Calculated properties

orthorhombic Cu2MgSiS4 [Pmn21, orthorhombic] / a calculation of effective masses (r2SCAN on HSE06+D3's structure, without spin-orbit coupling) / DOS effective mass of electrons m_de 0.70 m_e / hole density-of-states effective mass 1.58 m_e / mean hole effective mass m_h* 1.30 m_e / smallest splitting between the lowest and next conduction bands near the conduction band minimum 0.15 eV / minimum directional electron effective mass 0.41 m_e / maximum directional electron effective mass 1.09 m_e